With B1WC, we obtain for TaP (I41md) (-0.8% uniaxial strain parallel to [110]) an energy relative to the unstrained cell of 1.580 meV/atom and a uniaxial stress, positive in tension of -3.736 GPa.